wurtzite GaN (P63mc), interstitial N next to interstitial N, charge 0, C1 symmetry, further mode above the host's phonon bands: the only one, largest on an N with 4 Ga as neighbours / r²SCAN / harmonic wavenumber 833 1/cm
monoclinic HfO2 (P21/c), Ca on Hf's site next to interstitial F, net spin 0 μB at charge -1 and 1 μB at charge -2 / HISS (remark: the same atoms are lower as another defect; a lower electronic state was found; it has rearranged away from the named sites; one charge is never the lowest (negative U); the host also self-traps holes; from an extrapolated curve; such barriers missed their lab check, and real ones can be far lower) / nonradiative hole capture barrier in the Marcus approximation, charge state -2 before capture 0.04 eV